Computed values

Ag₅Cu (space group No. 164) was studied in r2SCAN+SOC, where its density of electronic states g(E) within roughly 0.2 eV on either side of the Fermi level equals 0.260 states/eV per atom.
Hf2ZnN (space group R-3m) (-2.4% biaxial strain in the (0001) plane) was studied in r²SCAN, where its density of electronic states g(E) within roughly 0.2 eV on either side of the Fermi level equals 0.372 states/eV per atom, its mean Fermi velocity ⟨vF⟩ equals 4.970 10⁵ m/s, its elastic strain energy equals 17.28 meV atom⁻¹ and its ⟨σ∥⟩ (tension positive) equals -7.550 GPa.
W3Ti (space group Ama2) (on the lattice of W3Mo) was studied in rMS-RPBEl (remark: doubtful), where its density of electronic states g(E) within roughly 0.2 eV on either side of the Fermi level equals 0.903 states/eV per atom.
CNNbTi (space group No. 123) was studied in BEEF-vdW, where its density of electronic states g(E) within roughly 0.2 eV on either side of the Fermi level equals 0.400 states/eV per atom and its mean Fermi velocity ⟨vF⟩ equals 6.870 10⁵ m/s.
Within WC, AlMgScY (space group No. 216) is found to have a density of electronic states g(E) within roughly 0.2 eV on either side of the Fermi level of 0.661 states/eV per atom and a mean Fermi velocity ⟨vF⟩ of 3.114 10⁵ m/s.
Within PBEsol+SOC, Co₂CuMnN (space group No. 123) is found to have a density of electronic states g(E) within roughly 0.2 eV on either side of the Fermi level of 1.026 states/eV per atom, a highest spin magnetic moment among all atomic sites of 2.936 μ_B and a max. abs. orbital moment on a single atom of 0.024 μ_B.
Within HSE06, AlInZr₆ (space group No. 200) is found to have a density of electronic states g(E) within roughly 0.2 eV on either side of the Fermi level of 0.918 states/eV per atom.
PdTeY₂ (space group No. 160) was studied in rev-vdW-DF2, where its density of electronic states g(E) within roughly 0.2 eV on either side of the Fermi level equals 0.394 states/eV per atom and its mean Fermi velocity ⟨vF⟩ equals 3.178 10⁵ m/s.
HfFe5 (space group F-43m) (at 2.5 GPa) was studied in optPBE-vdW, where its density of electronic states g(E) within roughly 0.2 eV on either side of the Fermi level equals 0.857 states/eV per atom, its spin polarisation in the vicinity of the Fermi level equals -23.43 % and its highest spin magnetic moment among all atomic sites equals 2.787 μ_B.
Within HSE06, CoFeSi₂Sr (space group No. 119) (+0.75% equibiaxial strain in (001)) is found to have a density of electronic states g(E) within roughly 0.2 eV on either side of the Fermi level of 0.294 states/eV per atom, an elastic strain energy of 1.632 meV atom⁻¹ and a ⟨σ∥⟩ (tension positive) of 2.056 GPa.
Within BLYP, IrRu₃ (space group No. 221) is found to have a density of electronic states g(E) within roughly 0.2 eV on either side of the Fermi level of 0.975 states/eV per atom and a mean Fermi velocity ⟨vF⟩ of 6.268 10⁵ m/s.
Within PBEsol+SOC, AlH₆Mn (space group No. 148) is found to have a density of electronic states g(E) within roughly 0.2 eV on either side of the Fermi level of 0.436 states/eV per atom, a highest spin magnetic moment among all atomic sites of 2.146 μ_B and a max. abs. orbital moment on a single atom of 0.058 μ_B.
Within MS-B86bl, CaInLa₂N (space group No. 123) is found to have a density of electronic states g(E) within roughly 0.2 eV on either side of the Fermi level of 0.426 states/eV per atom.
Within SOGGA11, PSnW₂ (space group No. 99) is found to have a density of electronic states g(E) within roughly 0.2 eV on either side of the Fermi level of 0.571 states/eV per atom and a mean Fermi velocity ⟨vF⟩ of 3.676 10⁵ m/s.
AgGaScSn (space group No. 47) was studied in PBEsol, where its density of electronic states g(E) within roughly 0.2 eV on either side of the Fermi level equals 0.370 states/eV per atom, its mean Fermi velocity ⟨vF⟩ equals 7.199 10⁵ m/s, its G_VRH equals 40.33 GPa, its E_Hill equals 104.8 GPa, its intraband plasma frequency ωp (isotropic average) equals 5.576 eV and its direction-averaged ρλ equals 13.02 10⁻¹⁶ Ω m².
rock-salt NbC (space group Fm-3m) was studied in r2SCAN+D3(BJ), where its density of electronic states g(E) within roughly 0.2 eV on either side of the Fermi level equals 0.347 states/eV per atom, its mean Fermi velocity ⟨vF⟩ equals 8.518 10⁵ m/s, its intraband plasma frequency ωp (isotropic average) equals 7.721 eV and its direction-averaged ρλ equals 7.125 10⁻¹⁶ Ω m².